Q: What does GGA-PBEsol give for a film with its surfaces parallel to the (100) planes of Rh2InSn (film thickness ~9 Å, {110}-oriented with respect to the parent cubic axes, Fe in place of the outermost In)?
A: The net magnetic moment μ is 0.50 μB/atom.

Q: What does GGA-PBEsol give for a Ca-for-Nb substitution in A15 Nb3Si (1 out of 24)?
A: The density of states within about 0.4 eV of the Fermi energy is 0.982 states/eV per atom.